Q: What does PET-OMat-S+D3(BJ) (machine-learned potential) give for a 2D form of rhombohedral WS₂ (3 monolayers)?
A: The cleavage energy is 0.56 J/m^2.

Q: What does DFT-PBEsol give for a neutral missing oxygen atom (v_O) in BaTi₂As₂O (P4/mmm, tetragonal) (supercell size: 24 atoms, reference: pure elements)?
A: The formation enthalpy is 5.74 eV.